an extra K atom in amorphous W39Si23N38, relaxed from the largest voids, mean over sites by PBEsol on r2SCAN geometries (remark: the same calculation in r2SCAN missed its lab check; a learned potential made the glass; other atoms move most in some hops; the glass settled further at some sites; single hops understate the barrier to diffusion) → barrier of the easiest single hop 2.74 eV, solution energy at the easiest hop's saddle (against bulk K) 3.20 eV
an extra Au atom in amorphous TiB2, relaxed from the largest voids, mean over sites by r2SCAN (remark: this method missed its lab check; a learned potential made the glass; the glass settled further at some sites; some hops end in hardly any well; single hops understate the barrier to diffusion) → barrier of the easiest single hop 2.38 eV, solution energy at the easiest hop's saddle (against bulk Au) 3.37 eV